compound & theory & longest Si-Cl bond length [angstrom] \\
\hline
gaseous SiCl3N(C(CH3)(NCH3))(CH3) & PBE0-D3(BJ) & 2.12 \\
gaseous SiCl3OCH(CH3)2 & PBE0-D3(BJ) & 2.04 \\